Simulation summary

DFT (r2SCAN) gives the (10-11) surface of hexagonal TbCo4B (P6/mmm) (outermost layer Co, subsurface Co and 2 Co) a work function of 4.58 eV.
DFT (r2SCAN) gives the (110) surface of orthorhombic Co2C (Pnnm) (outermost layer Co, subsurface Co and 2 C) a work function of 4.08 eV.